The band of the free N-H stretch of hydrogen-bonded NH2 bonded to Hf and Si (the lower in wavenumber of 2 such; one mode per cell) at the reacting site after the step N-HfCl(NH2)2* + NH3 → N-Hf(NH2)3* + HCl (earlier: HfCl4 binds at N-H and loses Cl as HCl, then NH3 replaces the grafted group's Cl with NH2, releasing HCl (twice)) on β-Si3N4(0001) with 6.0 NH2/nm² and 6.0 NH/nm² (1.5 nm² cell) was studied in rev-vdW-DF2 (remark: the product may have lower forms), where its average length of the stretching bonds equals 1.028 angstrom.